Simulation summary

We ran r²SCAN+rVV10 on SiH(NMe2)3 adsorbed on amorphous HfO2 with 6.7 OH per nm² (associative (non-dissociative) adsorption at 0.84 nm⁻²) (remark: one small patch, and a learned potential made the glass) and found that its minimum H-Hf distance between adsorbate H and surface Hf is 2.42 Å, its minimum H-bond length, surface O-H···N (H···acceptor distance) is 1.91 Å, its maximum change in Si–N bond length upon adsorption is 0.037 Å, its maximum change in C–N bond length upon adsorption is 0.023 Å and its maximum change in Si–H bond length upon adsorption is 0.013 Å.